DFT-HSE06 predicts that Y–V_O pair (threefold O site) in HfO2 at Δμ(O) = −2 eV has a trap depth E_t for the first electron of 1.96 eV, a first-electron lattice relaxation energy E_rel of 1.17 eV and a binding energy (BE) of 0.747 eV.